| compound | case | theory | volumetric mass density [g/cm^3] | mean nearest-neighbour distance [Å] | shortest bond length from Zr to its first coordination sphere [Å] | longest Zr–X distance (X = first-shell neighbor) [Å] | out-of-plane strain ε⊥ for the (110) orientation [%] |
|---|---|---|---|---|---|---|---|
| A15 Zr3Au | +2% (110) biaxial strain | GGA-PBE | 9.081 | 2.843 | 2.763 | 3.463 | -1.821 |